RbPb2I5 (space group I4/mcm) | r2SCAN+D3(BJ) (remark: doubtful) | electron effective mass 0.38 m_e